Computed values

At the r²SCAN level, a Ga atom (bonded to 5 O; 3.34 Å from the defect) at an O vacancy (charge 0; the missing O was bonded to 3 Ga; nearest metals Ga at 1.3 Å, Ga at 1.7 Å, Ga at 2.4 Å, Ga at 3.3 Å and Ga at 3.7 Å) in amorphous Ga2O3 (remark: not checked against measurements; a learned potential made the glass; with the core hole its sign may differ) shows an initial-state gallium 1s core-electron binding energy minus its mean value in the film without defects of -0.19 eV and an initial-state gallium 1s core-electron binding energy minus that of the same atom without the defect of 0.01 eV.

According to r²SCAN, a Ga atom (bonded to 4 O; 2.41 Å from the defect) at interstitial H (charge -1; as a hydroxyl; nearest metals Ga at 2.4 Å, In at 2.6 Å, In at 2.7 Å, Ga at 2.7 Å and Ga at 2.9 Å) in InGaZnO₄ (amorphous, low density, 5.53 g/cm³) (remark: not checked against measurements; a learned potential made the glass; metals trap two of the electrons, and in HSE06 such forms are almost never as stable as charge +1; without the cell's charged background, about 0.2 eV higher per unit of positive charge; with the core hole its sign may differ) has an initial-state gallium 1s core-electron binding energy minus its mean value in the film without defects of -0.21 eV and an initial-state gallium 1s core-electron binding energy minus that of the same atom without the defect of -0.06 eV.

According to r²SCAN, a Ga atom (bonded to 4 O; 3.69 Å from the defect) at an O vacancy holding one H (charge -1; as H on metal; the missing O was bonded to 1 In, 1 Ga and 2 Zn; nearest metals Zn at 1.9 Å, Zn at 1.9 Å, In at 2.5 Å, Ga at 2.9 Å and In at 3.4 Å) in amorphous In-Ga-Zn oxide (In:Ga:Zn = 1:1:2) (remark: not checked against measurements; a learned potential made the glass; it may ionize in a larger cell; metals trap two of the electrons, and in HSE06 such forms are almost never as stable as charge +1; includes a lasting rearrangement of the glass; without the cell's charged background, about 0.2 eV higher per unit of positive charge; with the core hole its sign may differ) has an initial-state gallium 1s core-electron binding energy minus its mean value in the film without defects of 0.12 eV and an initial-state gallium 1s core-electron binding energy minus that of the same atom without the defect of 0.20 eV.

At the r²SCAN level, a Ga atom (with a share of the trapped electrons; neighbours O at 1.90, 1.90 and 1.91 Å; nearest metal In at 2.68 Å; 1.75 Å from the defect) at an O vacancy holding one H (charge -1; as H on metal; the missing O was bonded to 1 In and 2 Ga; nearest metals In at 1.6 Å, Ga at 1.7 Å, Ga at 2.0 Å, Zn at 3.4 Å and In at 3.8 Å) in non-crystalline In–Ga–Zn oxide with [In]:[Ga]:[Zn] = 1:2:1 (remark: not checked against measurements; a learned potential made the glass; metals trap two of the electrons, and in HSE06 such forms are almost never as stable as charge +1; without the cell's charged background, about 0.2 eV higher per unit of positive charge; with the core hole its sign may differ) shows an initial-state gallium 1s core-electron binding energy minus its mean value in the film without defects of 0.08 eV and an initial-state gallium 1s core-electron binding energy minus that of the same atom without the defect of -0.03 eV.

According to r²SCAN, a Ga atom (bonded to 4 O; to 5 O without the defect; 2.98 Å from the defect) at interstitial H (charge -1; as a hydroxyl; nearest metals Zn at 2.5 Å, In at 2.8 Å, In at 2.8 Å, Ga at 3.0 Å and Ga at 3.1 Å) in non-crystalline In–Ga–Zn oxide with [In]:[Ga]:[Zn] = 4:1:1 (remark: not checked against measurements; a learned potential made the glass; it may ionize in a larger cell; metals trap two of the electrons, and in HSE06 such forms are almost never as stable as charge +1; without the cell's charged background, about 0.2 eV higher per unit of positive charge; with the core hole its sign may differ) has an initial-state gallium 1s core-electron binding energy minus its mean value in the film without defects of 0.15 eV and an initial-state gallium 1s core-electron binding energy minus that of the same atom without the defect of 0.03 eV.

According to r²SCAN, a Ga atom (with a share of the trapped electrons; neighbours O at 1.89, 1.91 and 1.95 Å; nearest metal Ga at 2.48 Å; 3.94 Å from the defect) at interstitial H (charge -1; as a hydroxyl; nearest metals Ga at 2.3 Å, Zn at 2.4 Å, Ga at 2.5 Å, Ga at 2.6 Å and Ga at 2.7 Å) in amorphous Ga-Zn-O with Ga:Zn = 5:1 (remark: not checked against measurements; a learned potential made the glass; metals trap two of the electrons, and in HSE06 such forms are almost never as stable as charge +1; includes a lasting rearrangement of the glass; without the cell's charged background, about 0.2 eV higher per unit of positive charge; with the core hole its sign may differ) has an initial-state gallium 1s core-electron binding energy minus its mean value in the film without defects of -0.01 eV and an initial-state gallium 1s core-electron binding energy minus that of the same atom without the defect of -0.04 eV.

At the r²SCAN level, a Ga atom (with a share of the trapped electrons; neighbours O at 1.93, 1.95 and 1.99 Å; nearest metal Zn at 2.51 Å; 1.77 Å from the defect) at an O vacancy holding one H (charge -1; as H on metal; the missing O was bonded to 1 In, 2 Ga and 1 Zn; nearest metals Zn at 1.5 Å, Ga at 1.8 Å, Ga at 2.1 Å, Zn at 2.6 Å and In at 3.6 Å) in non-crystalline In–Ga–Zn oxide with [In]:[Ga]:[Zn] = 2:3:1 (remark: not checked against measurements; a learned potential made the glass; metals trap two of the electrons, and in HSE06 such forms are almost never as stable as charge +1; without the cell's charged background, about 0.2 eV higher per unit of positive charge; with the core hole its sign may differ) shows an initial-state gallium 1s core-electron binding energy minus its mean value in the film without defects of -0.44 eV and an initial-state gallium 1s core-electron binding energy minus that of the same atom without the defect of -0.55 eV.

According to r²SCAN, a Ga atom (bonded to 4 O; 3.43 Å from the defect) at interstitial H (charge -1; as a hydroxyl; nearest metals Ga at 2.7 Å, In at 2.7 Å, In at 2.8 Å, In at 2.9 Å and In at 3.1 Å) in non-crystalline In–Ga–Zn oxide with [In]:[Ga]:[Zn] = 2:2:1 (remark: not checked against measurements; a learned potential made the glass; metals trap two of the electrons, and in HSE06 such forms are almost never as stable as charge +1; without the cell's charged background, about 0.2 eV higher per unit of positive charge; with the core hole its sign may differ) has an initial-state gallium 1s core-electron binding energy minus its mean value in the film without defects of -0.25 eV and an initial-state gallium 1s core-electron binding energy minus that of the same atom without the defect of -0.02 eV.